With DFT-r2SCAN, we obtain for BAl<sub>4</sub>AsSb<sub>4</sub> [Imm2] (remark: doubtful: the gap is so narrow that the bands may be crossed or inverted) a computed band gap of 0.08 eV.
Calculations on Mg<sub>3</sub>Tm [Pm-3m] (lattice fixed to that of TmIn<sub>3</sub>) with PBEsol+U yield a DOS near E<sub>F</sub> (about ±0.2 eV) of 0.707 states/eV per atom, a ⟨v<sub>F</sub>⟩ of 5.919 10⁵ m/s, a spin polarization near the Fermi level of 0.53 % and a max. atomic spin moment m<sub>s</sub> of 1.026 μB.
Calculations on Ga<sub>2</sub>ZnAg<sub>2</sub>S<sub>5</sub> [Cm] ((001)-plane biaxial strain: -0.5%) with DFT-HSE06 yield a computed band gap of 1.71 eV.
With AM05, we obtain for SiS2 [C2221] (remark: doubtful) a harmonic average of the effective mass of holes over crystal directions of 1.358 m_0.